First-principles data

| crystal | system | method | remark | result |
|---|---|---|---|---|
| 180° domain wall on (100) in polar orthorhombic (Pca21) HfO$_2$ | with the tetragonal pattern kept and the polar layers in register, at -2% biaxial strain across the polar axis | r2SCAN+rVV10 | not checked against measurements | calculated band gap (of a single domain, on the supercell's k-mesh) 5.0 eV; calculated band gap (with the walls, on the supercell's k-mesh) 4.8 eV; ΔE$_{VBM}$ relative to a single domain 0.06 eV; CBM shift with respect to the single domain -0.13 eV |
| anatase TiO2 with 2 Er for Ti and 1 O vacancy in 12 formula units | lowest arrangement found, stress-free, space group P1 | DD-PBE0 on r2SCAN+rVV10 geometries | not checked against measurements; 4f levels left out | calculated band gap 4.4 eV |